Computed values

r²SCAN+SOC predicts that GaZr3Se (space group Cmcm) has a formation energy of -0.84 eV/atom.
r²SCAN+rVV10 gives GaNiPtSc(10-10) (space group P63mc) (10.8 Å film) a work function of 3.89 eV.
r2SCAN predicts that the (100) surface of ZrTiAg (space group P4/nmm) (10.4 Å film) has a mean distance to the nearest neighbour of 2.830 Å, a distance between the film's outermost nuclei of 8.650 Å and a shortest distance between two atoms of 2.743 Å.
HSE06 gives IrCuS2(11-20) (space group R-3m) (7.1 Å film) (remark: doubtful: it includes the strain energy of another functional's geometry) a surface energy of 1.08 J/m2.
r2SCAN predicts that the (110) surface of WIr (space group P4/mmm) (7.8 Å film) has a density of states within about 0.2 eV of the Fermi level of 0.885 states/eV per atom.
HSE06 predicts that NbTa2SiC4(11-20) (space group P3m1) (6.6 Å film) has a theoretical band gap of 0.00 eV.
GAM gives a sheet of V2CrS6 (space group C2/m) (1 layer) a theoretical band gap of 0.00 eV.
optB88-vdW predicts that Zn2IrTi(110) (space group F-43m) (8.6 Å film) (remark: doubtful: the cells may differ in a second way, such as a distortion that only some of them made, so their differences needn't come from the stated change) has a work function of 4.54 eV.